crystal  space group  system  functional  remark  result
monoclinic ZrO2  P2_1/c  hafnium-on-zirconium substitution paired with a gallium-on-zirconium substitution  DFT-HSE06  the host may rearrange around Ga_Zr–Hf_Zr(+2); another spin is within 0.1 eV  μ_spin(q = +2) 3 μ_B
alpha-quartz GeO2  -  hafnium-on-germanium substitution paired with an aluminum-on-germanium substitution  DFT-HSE06  the host may rearrange around Al_Ge–Hf_Ge(+1)  μ_spin(q = +1) 2 μ_B
monoclinic ordered Hf0.5Zr0.5O2  Pc  yttrium-on-hafnium substitution paired with a tantalum-on-hafnium substitution, ordered alloy structure  DFT-HSE06  -  μ_spin(q = +1) 1 μ_B; μ_spin(q = 0) 0 μ_B; μ_spin(q = -1) 1 μ_B
beta-Ga2O3  -  hydrogen in an interstitial position paired with a nitrogen-on-oxygen substitution  DFT-HSE06  N_O–H_i(+5) may not be converged  μ_spin(q = +5) 1 μ_B
hafnon (HfSiO4)  -  hydrogen in an interstitial position paired with a missing hafnium atom  DFT-HSE06  -  μ_spin(q = -1) 0 μ_B; μ_spin(q = -3) 0 μ_B
alpha-quartz SiO2  P3_221  hydrogen in an interstitial position paired with a carbon-on-silicon substitution  DFT-HSE06  -  μ_spin(q = +1) 0 μ_B; μ_spin(q = -1) 0 μ_B
rhombohedral LaAlO3  -  missing lanthanum atom paired with a calcium-on-lanthanum substitution  DFT-HSE06  the host may rearrange around Ca_La–v_La(+1); a lower state of Ca_La–v_La(+1) may be missing  μ_spin(q = +1) 1 μ_B
2H-WS2  P63/mmc  interstitial H next to interstitial H  DFT-HSE06  -  μ_spin(q = 0) 0 μ_B